According to r²SCAN+rVV10, the etch step (*Si)2(*SiH)Si(OH) + H2O(g) + NH3(g) → (*Si)(*SiH)Si(OH)2 + *SiH + NH3(g) (H2O breaking the Si-Si back bond, with NH3 as the proton's relay) on Si(100)-(2×1), with one H on each dimer atom (1.18 nm² cell) (remark: its k-points omit Γ, so the gap may be too wide) has a computed E_gap (thin slab, incl. surface states, before reaction) of 1.66 eV and a computed electronic gap of the thin product slab (surface states included, no gas-phase products present) of 1.76 eV.